{"compound": "r-BN", "system": "sheet, number of layers: 1", "method": "rSCAN", "ionization energy [eV]": 6.12}
{"compound": "LiZnN", "system": "(110) film, approximately 10 Å thick", "method": "DFT (PBEsol)", "ionization energy [eV]": 3.72}
{"compound": "trigonal InAl₂BP₄ (112̄0)", "space_group": "P3m1, trigonal", "system": "7.5 Å thick film", "method": "PBEsol+D3", "ionization energy [eV]": 5.30}
{"compound": "monoclinic ordered Si₀.₅Sn₀.₅ (010)", "space_group": "Cm, monoclinic", "system": "6.3 Å layer with hydrogen surface passivation", "method": "r2SCAN meta-GGA", "ionization energy [eV]": 4.83}